First-principles data

We ran r2SCAN+D3(BJ) on HfO₃ (Cmcm) (ε_biax = +1% in the (010) plane) and found that its longest O bond length in the first coordination shell is 2.185 Å and its relative change in the (010) interplanar spacing is -0.844 %.